First-principles data

## MoReS8W2 (space group Pm, No. 6), freestanding sheet, 1-layer
rev-vdW-DF2 results
vacuum work function: 4.03 eV

## tantalum diphosphide (100) surface (space group C2/m, No. 12), 11.6 Å thick layer
PBEsol results
vacuum work function: 3.89 eV